PET-OMAD-S (machine-learned potential) run on rhombohedral MgHfO3 in R32 (remark: without LO-TO splitting) finished: top zone-centre optical mode = 744 1/cm
DFT-PBEsol run on orthorhombic CaN6 in Fddd (remark: without LO-TO splitting) finished: top zone-centre optical mode = 2175 1/cm
PET-MAD-S 1.6 (machine-learned potential) run on orthorhombic W2IrRu in Cmmm (remark: without LO-TO splitting) finished: top zone-centre optical mode = 212 1/cm
vdW-DF2 run on hexagonal Ca2SrCl6 in P-62m, with the lattice vectors of Ca2SrBr6 (remark: without LO-TO splitting) finished: top zone-centre optical mode = 179 1/cm
r2SCAN+rVV10 run on rhombohedral Ti2S3 in R-3m (remark: without LO-TO splitting) finished: top zone-centre optical mode = 377 1/cm
DFT-HSE06 run on monoclinic CsAgLi2Sn2S4 in Cm, with the lattice vectors of CsKLi2Sn2S4 (remark: without LO-TO splitting) finished: top zone-centre optical mode = 467 1/cm
DFT-r2SCAN run on InAl5As3Bi3 in P3m1, on the lattice of InAl5As3Sb3 (remark: without LO-TO splitting) finished: top zone-centre optical mode = 383 1/cm
DFT-r2SCAN run on orthorhombic ordered InAs0.4Sb0.6 in Imm2, -1.5% equibiaxial strain in (001) (remark: without LO-TO splitting) finished: top zone-centre optical mode = 214 1/cm
PET-OMat-S (machine-learned potential) run on Ag2GaAl2 in P2/m (remark: without LO-TO splitting) finished: top zone-centre optical mode = 306 1/cm
DFT-PBEsol run on Tl2TiBr6 in C2/m (remark: without LO-TO splitting) finished: top zone-centre optical mode = 249 1/cm
DFT-r2SCAN run on orthorhombic WNi2 in Immm (remark: without LO-TO splitting) finished: top zone-centre optical mode = 268 1/cm
PET-OMat-S (machine-learned potential) run on trigonal Nb3V2CN4 in P3m1 (remark: without LO-TO splitting) finished: top zone-centre optical mode = 700 1/cm